Simulation summary

DFT-r2SCAN gives AgInVF₆ (F4̄3m) a magnetic moment of 0.11 μB/atom. DFT-HSE06 gives L10 NiPt (P4/mmm) (+1.2% biaxial strain in the (100) plane) a magnetic moment of 0.75 μB/atom. When unstrained NiPt (disordered, Fm-3m) is measured, the saturation moment per atom is 0.25 μB (disordered, vibrating sample magnetometer). DFT-r2SCAN gives GdI₃O₉ (P2₁/c) a magnetic moment of 0.54 μB/atom. N12 predicts that CoCuSn (I4mm) (under 8 GPa) has a magnetic moment of 0.20 μB/atom. mTASK predicts that TiMnCoGa (F4̄3m) ((001)-plane biaxial strain: -2.4%, cell clamped out of plane) has a magnetic moment of 1.20 μB/atom. DFT-r2SCAN gives FeRh2S4 (P-1) (-1% uniaxial strain along [001]) a magnetic moment of 0.00 μB/atom. TM predicts that Mn₃Ge (Pm3̄m) has a magnetic moment of 1.32 μB/atom. In the lab, Mn3Ge (D0_22, I4/mmm) shows a saturation moment per atom of 0.23 μB (298 K, composition Mn3.4Ge). MS1 gives FeAlPb (I4mm) a magnetic moment of 0.72 μB/atom. DFT-PBEsol predicts that NaCl-type neptunium monoselenide has a magnetic moment of 2.09 μB/atom. DFT-PBEsol predicts that CuSiF₆ (copper(II) hexafluorosilicate) (P3̄1c) has a magnetic moment of 0.12 μB/atom. DFT-HSE06 gives KRuBi₂O₆ (R3) (biaxially strained by -2.4% in the (0001) plane) a magnetic moment of 0.30 μB/atom. rev-vdW-DF2 gives VSeS (R3̄m) (keeping the TaSeS lattice) a magnetic moment of 0.29 μB/atom. DFT-r2SCAN gives MnCoPd₂Cu₈ (I4mm) (keeping the MnCoPd₂Ni₈ lattice) a magnetic moment of 0.49 μB/atom. DFT-HSE06 gives TiFeNiAl (F4̄3m) (remark: doubtful) a magnetic moment of 0.25 μB/atom. r2SCAN+rVV10 predicts that Ba2MnNbO6 (Fm-3m) (spins alternating (111) planes) has a magnetic moment of 0.00 μB/atom. DFT (LDA) gives Ti₃PbO (Pm3̄m) a magnetic moment of 0.26 μB/atom. DFT-PBEsol predicts that Ba₃Fe₂PbO₉ (P3̄m1) (remark: not the ground state) has a magnetic moment of 0.49 μB/atom. DFT-PBEsol predicts that CaCu₃O₄ (Cmmm) has a magnetic moment of 0.04 μB/atom. DFT-PBEsol gives Zn₂Ni₁₂CuAg (Cmmm) ((001)-plane biaxial strain: -2.25%, cell clamped out of plane) a magnetic moment of 0.29 μB/atom. AM05 predicts that VAu₄ (C2/m) (+3.6% [010]/[100] shear strain) has a magnetic moment of 0.00 μB/atom. In experiments on unstrained VAu4 (phase not stated), the saturation moment per atom is 0.166 μB (4.2 K, at 44 kOe, ordered by annealing under compression). DFT-PBEsol predicts that VGeO4 (Cmmm) has a magnetic moment of 0.16 μB/atom. DFT-r2SCAN gives CrNi₅Cu₂ (I4/mmm) a magnetic moment of 0.53 μB/atom. LAK predicts that Pb₂FeSbO₆ (Fm3̄m) (remark: not the ground state) has a magnetic moment of 0.50 μB/atom. DFT-HSE06 gives Ti₃VSe₃Te₅ (P3m1) a magnetic moment of 0.08 μB/atom. DFT-r2SCAN predicts that LaCeCu₂Si₂ (P6̄m2) has a magnetic moment of 0.17 μB/atom. TASK gives Mn₄AgAl₅ (P4/mmm) a magnetic moment of 1.26 μB/atom. PBEsol+SOC gives GdTe₂ (gadolinium ditelluride) (P4/nmm) (+2% strain applied along the [001] axis) a magnetic moment of 2.28 μB/atom. DFT-PBEsol predicts that KNiRhCl₆ (P3̄1c) has a magnetic moment of 0.22 μB/atom. DFT-PBEsol gives SmPdGe (Cmcm) (on the lattice of SmAuGe) a magnetic moment of 0.00 μB/atom. DFT-HSE06 gives FeInO₄ (P2₁/c) (keeping the RuInO₄ lattice) a magnetic moment of 0.50 μB/atom. DFT-r2SCAN predicts that CsKMoOF₅ (Imm2) (biaxially strained by -1% in the (010) plane) has a magnetic moment of 0.11 μB/atom. rSCAN gives TiMn₂In (P4/mmm) (keeping the TiMn₂Al lattice) (remark: doubtful) a magnetic moment of 0.77 μB/atom.